Calculated properties

formula; symmetry; functional; result
Nb5Pt3; C2; PBE; calculated Eg 0.0 eV
samarium tantalum carbide (SmTaC2); R-3m; r²SCAN; volume 14 A^3/atom
sodium aluminum germanide (NaAlGe); P4/nmm; r2SCAN+rVV10; E_f -0.3 eV/atom
ordered BaSe0.5S1.5; P1; G₀W₀@r2SCAN (with r2SCAN's spin-orbit coupling added); "smallest direct bandgap in single-shot GW (G₀W₀) with spin–orbit effects 3.14 eV; calculated difference between the direct and fundamental band gaps (G0W0+SOC) 0.31 eV"